Calculated properties

According to PBEsol ΔSCF on r2SCAN+rVV10 geometries, a surface Hf atom (bonded to 4 O, and to O of the adsorbate; 0.9 Å below the adsorbate-free surface's top heavy atom) beside reacted HCOOH (split into CHO2 (on Hf) and H (on O)) on bare monoclinic-phase HfO2 (001) substrate (coverage 0.95 per nm²) (remark: its lab check passed, but had no case like this; the surface is metastable, as it has a lower form; its calibration, in a metal, may not carry over; other products may be lower; less sure for a transition metal in a compound) has a BE(Hf 4f7/2) relative to E_vac of the surface prior to adsorption (single-line experimental calibration) of 21.91 eV.